{"compound": "monoclinic ZnGaInO₄", "space_group": "P2/m, monoclinic", "system": "V(O)–V(Ga) center, Ga and Zn ordered in rows, charge 0, spin 1/2, on the O site with 2 Ga and 2 Zn at a mean 1.99 Å, about C1 symmetry, nucleus: In with 6 O at 2.10 to 2.26 Å, 4.75 Å from the atom with the most spin", "method": "r²SCAN on HSE06 geometries", "remark": "the isotropic part lacks core polarization", "isotropic ¹¹⁵In hyperfine coupling a [MHz]": -24.1, "axial ¹¹⁵In hyperfine coupling b (A∥ = a + 2b) [MHz]": 0.62}
{"compound": "bixbyite In2O3", "space_group": "Ia-3", "system": "Sn on In's site next to a vacancy of In, charge -1, spin 1/2, on the In site with 6 O at a mean 2.18 Å and the In site with 6 O at a mean 2.19 Å, about C1 symmetry, nucleus: In with 6 O at 2.12 to 2.23 Å, 4.7 Å from the atom with the most spin", "method": "HSE", "remark": "this charge is never the stable one; the isotropic part lacks core polarization", "isotropic ¹¹⁵In hyperfine coupling a [MHz]": -19.1, "axial ¹¹⁵In hyperfine coupling b (A∥ = a + 2b) [MHz]": 0.97}